* rutile modification of TiO2, (111) layer at 25% of the full epitaxial strain imposed by RuO2, C2/m symmetry, ideal rutile setting with a ≤ b, single-domain response at constant strain and 0 K: r²SCAN+rVV10 with PBEsol's Born charges and ε∞ (remark: this method missed its lab check; its symmetry isn't settled; undoped rutile TiO2 comes out much too soft) effective dielectric constant perpendicular to the film plane over a ±1 MV/cm field range 262, out-of-plane induced polarization at 1 MV/cm 23.14 μC/cm², stored energy density U (E = 1 MV/cm, out of plane) 9.64 J/cm³
* O vacancy with 2 added H atoms near the amorphous HfO2/amorphous InGa3Zn2O8 interface, z = 2.0 Å into amorphous HfO2, with z = 0 at interface 1: HISS (remark: one site in one model; includes a wider rearrangement of the stack; a lower structure may be missing; the passivant doesn't stay bonded at the defect; not checked against measurements) reaction energy of passivation with H2 as the atomic reservoir, E_F at midgap of amorphous InGa3Zn2O8 (negative if exothermic) -4.10 eV
* β-silicon carbide, Te atom occupying a C lattice site, charge state +2: HSE06 shortest Te–Si distance around Te (×4) 2.32 Å, longitudinal force constant Φ_L(Te–Si) for the 4 Si atoms nearest to Te 16.0 eV/Å²
* SiH2N(CH3)2/CoSi2(111) (Si-terminated): optB88-vdW//rev-vdW-DF2 (remark: the same calculation in rev-vdW-DF2 missed its lab check) formation energy with CH4(g), NH3(g), SiH4(g) and H2(g) as reference species -0.10 eV
* one Ir atom on free-standing pristine monolayer 1H-MoS2, at 4% biaxial tension: RPBE on r²SCAN+rVV10 geometries (remark: the same calculation in r2SCAN+rVV10 missed its lab check) binding energy at the global-minimum site with respect to the free atom, positive if bound 2.82 eV, transition-state energy for penetration relative to the free atom -1.51 eV
* the gas-phase dissociative electron attachment e⁻ + MoCp2Br2 → MoCpBr2⁻ + Cp: PBE0-D3(BJ)//ωB97X-D3(BJ) (remark: not checked against measurements) thermochemical threshold at 0 K 0.82 eV
* wurtzite Al0.67Sc0.33N with La on 4.17% of the cation sites, stress-free, one quasi-random Al30Sc16La2N48 cell, uniform polarization reversal through the layered hexagonal structure: LDA (remark: not checked against measurements) energy barrier to polarisation reversal, ΔE_b 90.0 meV per formula unit, energy of the switched state relative to the initial state, with the dopant sites unchanged 7.7 meV per formula unit, switched charge density along c divided by two (P_s) 106.0 μC/cm²
* hafnium nitride (HfN) (Fm-3m, #225), Ti randomly substituted for Hf, c = 12.0/100 per lattice site, or 24% relative to Hf sites only: PBEsol minimum Ti–Ti nearest-neighbor distance 2.98 Å, d_min(Ti–Hf) 3.02 Å, d_min(Ti–N) 2.10 Å, minimum Hf–Hf nearest-neighbor distance 3.06 Å, d_min(Hf–N) 2.14 Å, minimum N–N nearest-neighbor distance 3.04 Å
* β-Si3N4(0001) surface terminated with 6.0 NH2 and 6.0 NH per nm², band of the bend of NH bonded to two Si (2 modes per cell) at the reacting site before the step Mo(CO)6 → Mo(CO)5* + CO, 1.5 nm² surface cell: rev-vdW-DF2 (remark: such values missed their lab check in r2SCAN+rVV10) intensity-weighted mean harmonic frequency 1187 cm-1
* zinc blende indium phosphide (F-43m, #216), As atom occupying a P lattice site, neutral, defect concentration 1 × 10²⁰ cm⁻³: r²SCAN + T-matrix and Boltzmann transport (remark: this method missed its lab check) average defect scattering rate of 0.5 THz phonons from mass contrast alone 0.0076 ns⁻¹, average defect scattering rate of 1 THz phonons from mass contrast alone 0.17 ns⁻¹, average defect scattering rate of 1.5 THz phonons from mass contrast alone 2.1 ns⁻¹, average defect scattering rate of 2 THz phonons from mass contrast alone 6.0 ns⁻¹, average defect scattering rate of 3 THz phonons from mass contrast alone 2.7 ns⁻¹
* OH/H-terminated Ge(100)-(2×1) (one of each per dimer, all OH on the same side of the dimer row), band of the Ge-H stretch of GeH bonded to three Ge (one mode per cell) at the reacting site after the step O-H* + MoO2Cl2 → O-MoO2Cl* + HCl, 1.3 nm² surface cell: rev-vdW-DF2 (remark: the product may have lower forms) harm. freq. 2007 cm-1
* wurtzite-type CoO(0001) surface with a bridging OH coverage of 5.7 nm⁻² (model of the native oxide of Co), tetrakis(dimethylamido)molybdenum adsorbed, surface cell area 1.40 nm²: r²SCAN+rVV10 (remark: an electron probably moves on adsorption; includes a rearrangement of the surface) minimum interatomic distance between Mo of the adsorbed molecule and O of the substrate surface 2.11 Å, minimum interatomic distance between N of the adsorbed molecule and Co of the substrate surface 2.06 Å, maximum relative elongation of the molecule's Mo–N bonds on adsorption 16 %, total Bader charge of the adsorbed molecule 0.47 e
* gas-phase ion-pair dissociation e⁻ + SiHF2Cl → SiF2Cl⁺ + H⁻ + e⁻: B2GP-PLYP-D3(BJ)//ωB97X-D3(BJ) (remark: not checked against measurements) thermochemical threshold at 0 K 12.08 eV
* amorphous In-Ga-O with In:Ga = 1:1, In atom (with a share of the trapped electrons; neighbours O at 2.10, 2.17, 2.40 and 2.64 Å; nearest metal In at 3.02 Å; 4.35 Å from the defect) at interstitial H (charge -1; as a hydroxyl; nearest metals Ga at 2.4 Å, Ga at 2.4 Å, Ga at 2.6 Å, In at 2.9 Å and In at 3.1 Å): r²SCAN (remark: not checked against measurements; a learned potential made the glass; it may ionize in a larger cell; metals trap two of the electrons, and in HSE06 such forms are almost never as stable as charge +1; includes a lasting rearrangement of the glass; without the cell's charged background, about 0.2 eV higher per unit of positive charge; with the core hole its sign may differ) initial-state indium 1s core-electron binding energy minus its mean value in the film without defects 0.26 eV, initial-state In 1s core-level binding energy shift relative to the same atom in the defect-free structure 0.03 eV
* pair of neutral Xe and Re atoms in vacuum, lowest state found, head-on (180° c.m. scattering), c.m. energies: scalar-relativistic LDA (remark: not checked against measurements; lacks spin-orbit coupling, which matters here) distance of closest approach at 1 eV 2.409 Å, distance of closest approach at 3 eV 2.138 Å, distance of closest approach at 10 eV 1.841 Å, distance of closest approach at 30 eV 1.574 Å, distance of closest approach at 100 eV 1.279 Å
* the reaction Ti(C6H6)2(g) + 3/2 [AlI3]2(g) + 9/2 H2(g) → Al3Ti(s) + 2 C6H6(g) + 9 HI(g): ωB97M-V with measured sublimation enthalpies and rev-vdW-DF2's formation energy of the solid (remark: this method missed its lab check) reaction enthalpy at 298 K 7.60 eV
* P42/nmc HfO2 containing 3.12 cation% Si and non-compensating O vacancies on 3.12% of the O sublattice, 0 GPa, Hf31SiO62 quasirandom supercell, single configuration: PBEsol (remark: the same calculation in r2SCAN+rVV10 missed its lab check; the cell is held, and may deform if free; functionals disagree widely) mean static k value at fixed strain 66.7, smallest principal value of ε_r^S (static) 21.1, intermediate principal low-frequency dielectric constant at constant strain, ionic plus electronic 81.2, largest principal static dielectric constant at fixed strain 97.8
* amorphous InGaZnO4, Zn atom (neighbours O at 1.89, 2.01 and 2.10 Å; H at 1.66 Å; nearest metal Ga at 3.02 Å; 1.66 Å from the defect) at an O vacancy holding one H (charge -1; as H on metal; the missing O was bonded to 1 Ga and 2 Zn; nearest metals Ga at 1.8 Å, Zn at 2.1 Å, In at 2.5 Å, Zn at 3.0 Å and Zn at 3.4 Å): r²SCAN ΔSCF (remark: not checked against measurements; a learned potential made the glass; metals trap two of the electrons, and in HSE06 such forms are almost never as stable as charge +1; includes a lasting rearrangement of the glass; without the cell's charged background, about 0.2 eV higher per unit of positive charge) E_B(Zn 2p) − ⟨E_B(Zn 2p, defect-free film)⟩ 0.49 eV
* pair of neutral O and Ne atoms in vacuum, lowest state found, head-on (180° c.m. scattering), c.m. energies: scalar-relativistic PBE0 (remark: not checked against measurements) distance of closest approach at 1000 eV 0.2801 Å, distance of closest approach at 3000 eV 0.1554 Å
* the aqueous cleavage of the Ge-H bond of Ge(GeH3)(OH)2-H (a cluster model of germanium) by F⁻, 3 further explicit waters, etchant at 1 mol/L, associative path: r²SCAN-D4/SMD//B3LYP-D4 (remark: this method missed its lab check) ΔG of the reactant complex vs. separated reactants (25 °C) 20.6 kJ/mol, free energy of the Ge–F bond-forming transition state TS1 relative to the isolated reactants at 25 °C 45.1 kJ/mol, Gibbs free energy at 25 °C of adduct intermediate Int1 referenced to the infinitely separated reactants 38.2 kJ/mol, relative free energy of TS2 at 25 °C (Ge-H cleavage, separated reactants taken as zero) 118.1 kJ/mol, ΔG of the second intermediate vs. separated reactants (bond broken, new group bound to the center, 25 °C) 116.3 kJ/mol, G(TS3, 2 H transfers) − ΣG(isolated reactants) at 25 °C 122.4 kJ/mol
* amorphous In-Ga oxide (In:Ga = 3:1), Ga atom (neighbours O at 1.82, 1.85, 1.85 and 1.93 Å; nearest metal In at 3.16 Å), defect-free, quenched sample 3: r²SCAN ΔSCF (remark: not checked against measurements; a learned potential made the glass) E_B(Ga 2p) − ⟨E_B(Ga 2p, defect-free film)⟩ 0.06 eV
* perovskite BaSnO3, (110) film at +2% biaxial strain, space group Ibam, pseudocubic axes a ≤ b, single domain at 0 K and fixed strain: LDA (remark: not checked against measurements; the gap is narrow, which makes responses unsure) effective dielectric constant perpendicular to the film plane over a ±1 MV/cm field range 19.2, out-of-plane induced polarization at 1 MV/cm 1.61 μC/cm², stored energy density U (E = 1 MV/cm, out of plane) 0.80 J/cm³
* Ir (Fm-3m), randomly placed interstitial N atoms, 5.8 per 100 lattice sites: PBEsol g(E_F), electronic density of states per atom at the Fermi level 0.92 states/(eV atom)
* K atom inserted into amorphous SiOCN containing 11% H, Fermi level at the middle of the band gap: DD-PBE0 on r²SCAN geometries (remark: not checked against measurements; the glass is a bond-switching model) lowest-energy charge state 1 e